First-principles data

Task: estimate the PBEsol on r²SCAN geometries result for solute Re atoms in ZrB2 in P6/mmm (chemical-potential range limited by precipitation of the pure elements or by vacancies forming spontaneously, without other compounds as competing phases) (remark: the same calculation in r2SCAN missed its lab check; may not be converged with the cell's size; this route is in doubt).
Answer: equilibrium activation energy of diffusion by Zr vacancies, from its most stable site (Zr-rich) 11.10 eV and equilibrium activation energy of diffusion by Zr vacancies, from its most stable site (B-rich) 7.86 eV

Task: estimate the RPBE on r²SCAN geometries result for solute Zn atoms in ZrC in Fm-3m (chemical-potential range limited by precipitation of the pure elements or by vacancies forming spontaneously, without other compounds as competing phases) (remark: the same calculation in r2SCAN missed its lab check; this route is in doubt).
Answer: equilibrium activation energy of diffusion by Zr vacancies, from its most stable site (Zr-rich) 10.72 eV and equilibrium activation energy of diffusion by Zr vacancies, from its most stable site (C-rich) 8.09 eV